With LDA, we obtain for the (010) surface of ordered PbS₀.₅Se₀.₅ [C2/m] (6.3 Å thick layer) a surface energy of 0.70 J/m². With r2SCAN, we obtain for the (110) surface of IrCuAl₂ [Cmme] (6.5 Å thick layer) a surface energy of 1.78 J/m². With PET-OMAD-S (machine-learned potential), we obtain for the (010) surface of ordered Sc₀.₅Al₀.₅N [C2/m] (7.6 Å thick layer) a surface energy of 2.87 J/m². With PET-MAD-S 1.6 (machine-learned potential), we obtain for the (100) surface of ordered Hf₀.₂₅Ti₀.₇₅ [Imm2] (9.0 Å thick layer) a surface energy of 2.06 J/m². Calculations on the (001) surface of Mo [Im-3m] (6.3 Å film) with PBEsol yield a surface energy of 3.57 J/m². As measured, Mo (Im-3m) has a mean surface energy of 1.96 J/m² (solid-vapor, at the melting point). Calculations on the (110) surface of Heusler VMn2Al [Fm-3m] (6.2 Å film) with PBE (remark: doubtful) yield a surface energy of 2.38 J/m². With LDA, we obtain for the (101) surface of β-copper mercury iodide [I4̄2m] (11.1 Å thick layer) (remark: doubtful: it includes the strain energy of another functional's geometry) a surface energy of 0.18 J/m². With PET-OMat-S (machine-learned potential), we obtain for the (110) surface of TiTaRu₂ [P4/mmm] (4.3 Å thick layer) a surface energy of 2.20 J/m².